At the r²SCAN level, Co3Ge [P63/mmc] shows a magnetization M of 1.1 Bohr magnetons per atom.